{"compound": "Pd₉Al₂Sn", "space_group": "P4/mmm", "method": "r2SCAN meta-GGA", "NN Pd–Al separation [Å]": 2.73, "Pd–Pd nearest-neighbor distance [Å]": 2.73, "NN Pd–Sn separation [Å]": 2.78}
{"compound": "LiYGa4", "space_group": "P-6m2", "method": "r2SCAN meta-GGA", "Ga–Ga nearest-neighbor distance [Å]": 2.55, "NN Li–Ga separation [Å]": 2.80, "NN Y–Ga separation [Å]": 2.92}
{"compound": "Sr₂MgAu₇", "space_group": "P4̄m2", "method": "r2SCAN meta-GGA", "Au–Au nearest-neighbor distance [Å]": 2.71, "NN Mg–Au separation [Å]": 2.81, "NN Sr–Au separation [Å]": 3.18}
{"compound": "Na2DyTmS4", "space_group": "P2/m", "method": "r2SCAN meta-GGA", "NN Tm–S separation [Å]": 2.71, "NN Dy–S separation [Å]": 2.74, "NN Na–S separation [Å]": 2.89}
{"compound": "Hf₂Co₃Ir", "space_group": "R3̄m", "method": "r2SCAN meta-GGA", "Co–Co nearest-neighbor distance [Å]": 2.40, "NN Co–Ir separation [Å]": 2.60, "NN Hf–Co separation [Å]": 2.83}
{"compound": "MgNiPdAl", "space_group": "F4̄3m", "method": "r2SCAN meta-GGA", "NN Mg–Ni separation [Å]": 2.61, "NN Mg–Pd separation [Å]": 2.61, "NN Ni–Al separation [Å]": 2.61}
{"compound": "Eu₃AsSe₂", "space_group": "Immm", "method": "r2SCAN+rVV10", "NN Eu–As separation [Å]": 2.99, "NN Eu–Se separation [Å]": 3.03}
{"compound": "TaRu₂P", "space_group": "Cmcm", "method": "r2SCAN meta-GGA", "NN Ru–P separation [Å]": 2.31, "NN Ta–P separation [Å]": 2.56}
{"compound": "TlBa3US6", "space_group": "R-3c", "method": "r2SCAN+rVV10", "NN U–S separation [Å]": 2.63, "NN Tl–S separation [Å]": 3.17, "NN Ba–S separation [Å]": 3.24}
{"compound": "MnPd₂Au₉", "space_group": "P4/mmm", "method": "r2SCAN meta-GGA", "Au–Au nearest-neighbor distance [Å]": 2.87, "NN Mn–Au separation [Å]": 2.87, "NN Pd–Au separation [Å]": 2.87}
{"compound": "SrPt2Bi2", "space_group": "P4/nmm", "method": "r2SCAN+rVV10", "NN Pt–Bi separation [Å]": 2.68, "NN Sr–Pt separation [Å]": 3.49}
{"compound": "RaPd(SeO₃)₂", "space_group": "C2/c", "method": "r2SCAN meta-GGA", "NN Se–O separation [Å]": 1.68, "NN Pd–O separation [Å]": 2.01, "NN Ra–O separation [Å]": 2.80}
{"compound": "ZrAgSn", "space_group": "P6₃mc", "method": "r2SCAN meta-GGA", "NN Ag–Sn separation [Å]": 2.72, "NN Zr–Ag separation [Å]": 3.07}
{"compound": "YSc₃Cu₂", "space_group": "Pmc2₁", "method": "r2SCAN meta-GGA", "NN Sc–Cu separation [Å]": 2.60, "NN Y–Cu separation [Å]": 2.90}
{"compound": "Ta₂Ru₅ZnB₂", "space_group": "P4/mbm", "method": "r2SCAN meta-GGA", "NN Ru–B separation [Å]": 2.16, "NN Ru–Zn separation [Å]": 2.57, "NN Ta–B separation [Å]": 2.57}
{"compound": "MgCO₃", "space_group": "Pnma", "method": "r2SCAN meta-GGA", "NN C–O separation [Å]": 1.28, "NN Mg–O separation [Å]": 2.07}
{"compound": "K₂PbUS₄", "space_group": "P2/m", "method": "r2SCAN+rVV10", "NN U–S separation [Å]": 2.67, "NN Pb–S separation [Å]": 2.95, "NN K–S separation [Å]": 3.10}
{"compound": "C₁₁H₁₂N₄O₇S", "space_group": "P1", "method": "r2SCAN+rVV10", "NN H–O separation [Å]": 0.97, "NN H–N separation [Å]": 1.02, "NN C–H separation [Å]": 1.08, "NN O–N separation [Å]": 1.22, "NN C–N separation [Å]": 1.28, "NN O–S separation [Å]": 1.45}
{"compound": "CsTmMnTe₃", "space_group": "Cmcm", "method": "r2SCAN+rVV10", "NN Mn–Te separation [Å]": 2.68, "NN Tm–Te separation [Å]": 3.05, "NN Cs–Te separation [Å]": 3.81}
{"compound": "Cu₂In₂TeS₃", "space_group": "C2", "method": "r2SCAN meta-GGA", "NN Cu–S separation [Å]": 2.31, "NN In–S separation [Å]": 2.50, "NN Cu–Te separation [Å]": 2.59}
{"compound": "Mn₃Cr(PO₄)₆", "space_group": "R3", "method": "r2SCAN+U", "NN P–O separation [Å]": 1.51, "NN Cr–O separation [Å]": 1.80, "NN Mn–O separation [Å]": 1.86}
{"compound": "Cs₂Pb₃", "space_group": "C2/c", "method": "r2SCAN meta-GGA", "Pb–Pb nearest-neighbor distance [Å]": 3.06, "NN Cs–Pb separation [Å]": 3.87}
{"compound": "RbLiZnCl₄", "space_group": "P2₁/m", "method": "r2SCAN+rVV10", "NN Zn–Cl separation [Å]": 2.22, "NN Li–Cl separation [Å]": 2.34, "NN Rb–Cl separation [Å]": 3.21}
{"compound": "Lu2Zn17", "space_group": "R-3m", "method": "r2SCAN meta-GGA", "Zn–Zn nearest-neighbor distance [Å]": 2.49, "NN Lu–Zn separation [Å]": 3.03}
{"compound": "Sr₃Mn₄O₁₂", "space_group": "P3̄m1", "method": "r2SCAN+U", "NN Mn–O separation [Å]": 1.87, "NN Sr–O separation [Å]": 2.69}
{"compound": "TlScIn₂F₆", "space_group": "R3̄", "method": "r2SCAN meta-GGA", "NN Sc–F separation [Å]": 2.02, "NN In–F separation [Å]": 2.50, "NN Tl–F separation [Å]": 2.83}
{"compound": "Ca₂GeAs₂", "space_group": "Cmc2₁", "method": "r2SCAN meta-GGA", "NN Ge–As separation [Å]": 2.47, "NN Ca–As separation [Å]": 2.98}
{"compound": "SrAu₅Al", "space_group": "I4̄m2", "method": "r2SCAN meta-GGA", "NN Au–Al separation [Å]": 2.66, "Au–Au nearest-neighbor distance [Å]": 2.81, "NN Sr–Au separation [Å]": 3.09}
{"compound": "AgSb₆Te₁₀", "space_group": "R3̄m", "method": "r2SCAN+rVV10", "NN Ag–Te separation [Å]": 2.94, "NN Sb–Te separation [Å]": 2.99}
{"compound": "CoRhAs₆", "space_group": "C2/m", "method": "r2SCAN meta-GGA", "NN Co–As separation [Å]": 2.34, "NN Rh–As separation [Å]": 2.42}
{"compound": "Mg2Au4Zn", "space_group": "C2/m", "method": "r2SCAN meta-GGA", "NN Au–Zn separation [Å]": 2.62, "NN Mg–Au separation [Å]": 2.68}
{"compound": "ScAm₂TaO₇", "space_group": "Imma", "method": "r2SCAN meta-GGA", "NN Ta–O separation [Å]": 1.98, "NN Sc–O separation [Å]": 2.11, "NN Am–O separation [Å]": 2.24}